DFT results

RPBE predicts that trigonal AlInCu<sub>2</sub>O<sub>4</sub> in No. 164 has a computed width of the largest electronic gap close to E<sub>F</sub> of 0.638 eV and a computed gap between the highest occupied and lowest unoccupied levels of 0.638 eV. DFT (PBEsol) gives HfTa2O6 in I4/mmm a mean atomic volume of 10.3 Å³/atom. DFT (PBE) predicts that tetragonal PbNaKP<sub>2</sub> in No. 115 has a computed bandgap energy of 0.00 eV. PET-OMat-S (machine-learned potential) predicts that a Sn<sub>Al</sub> center (site 1 of 3) in orthorhombic Al<sub>3</sub>NPAs in No. 44 (1/15 substitution) has a substitution energy E<sub>sub</sub> of 1.47 eV. MACE-MPA-0 (machine-learned potential) predicts that an orthorhombic TiHf<sub>2</sub>CN<sub>2</sub>(010) slab in No. 44 (film thickness 4.5 Å) has a surface energy of 1.68 J/m^2. DFT-LDA predicts that orthorhombic Sb<sub>2</sub>Te<sub>3</sub> in No. 62 has an electron band mass of 0.08 m0. DFT (PBE) predicts that a cubic CaB<sub>6</sub>(110) slab in No. 221 (film thickness 11.7 Å) has a surface energy of 2.95 J/m^2. DFT (PBEsol) predicts that a neutral V<sub>In</sub> center (site 5 of 5) in monoclinic In<sub>5</sub>As<sub>2</sub>Sb<sub>3</sub> in No. 8 (periodic cell with 30 atoms) has a computed gap between the highest occupied and lowest unoccupied levels of 0.000 eV.